Computed values

BLYP run on Si2C (disilicon carbide) in C222_1, (010) facet, thickness t = 11.0 Å (remark: doubtful: it includes the strain energy of another functional's geometry) finished: surface energy per unit area = 0.80 J m-2
PET-OMat-S (machine-learned potential) run on (010) Ni3P2Cl2 surface in C2/m, thickness t = 7.9 Å finished: surface energy per unit area = 0.40 J m-2
DFT (LDA) run on Ti (titanium) in Fm-3m, (001) facet, thickness t = 12.3 Å finished: surface energy per unit area = 1.92 J m-2; vs measured: Ti (phase not stated): mean surface energy 1.7 J/m² (high temperature, printed temperature unit doubtful)
DFT-PBE run on (001) CrB-type tantalum monoboride surface, thickness t = 6.3 Å (remark: doubtful: it includes the strain energy of another functional's geometry) finished: surface energy per unit area = 3.53 J m-2
DFT-r2SCAN run on (11-20) GaIn2P3 surface in P3m1, thickness t = 4.1 Å finished: surface energy per unit area = 0.58 J m-2
PET-OMat-S (machine-learned potential) run on (11-20) ferroelectric lithium niobate surface in R3c, thickness t = 7.7 Å finished: surface energy per unit area = 1.01 J m-2
DFT-PBE run on (010) Mo2AsP surface in Pmc2_1, thickness t = 12.8 Å finished: surface energy per unit area = 2.18 J m-2
DFT-r2SCAN run on (110) monoclinic indium germanate surface, thickness t = 15.7 Å finished: surface energy per unit area = 1.00 J m-2
SevenNet-0 (machine-learned potential) run on (010) Ga3As2Sb surface in Imm2, thickness t = 12.3 Å finished: surface energy per unit area = 0.56 J m-2
DFT-PBE run on (0001) trigonal tellurium surface, thickness t = 7.9 Å finished: surface energy per unit area = 0.56 J m-2
CHGNet 0.3.0 (machine-learned potential) run on (0001) A-type yttrium oxide surface in P-3m1, thickness t = 17.4 Å finished: surface energy per unit area = 0.64 J m-2; vs measured: Y2O3 (cubic, Ia-3): mean surface energy 1.66 J/m² (surface enthalpy)
PET-OMat-S (machine-learned potential) run on Fe2NiO3 in I4/mmm, (001) surface, 19.5 Å film finished: surface energy per unit area = 0.56 J m-2
SevenNet-0 (machine-learned potential) run on (100) Al5GaAs6 surface in C2/m, thickness t = 20.0 Å finished: surface energy per unit area = 0.22 J m-2
DFT-PBEsol run on (10-10) Zr2CN surface in R-3m, thickness t = 5.6 Å finished: surface energy per unit area = 3.44 J m-2
DFT (LDA) run on (010) NiPtSi2 surface in Pmn2_1, thickness t = 16.2 Å (remark: doubtful: it includes the strain energy of another functional's geometry) finished: surface energy per unit area = 2.32 J m-2
DFT-PBEsol run on (11-20) In2PSb surface in P3m1, thickness t = 6.6 Å finished: surface energy per unit area = 0.44 J m-2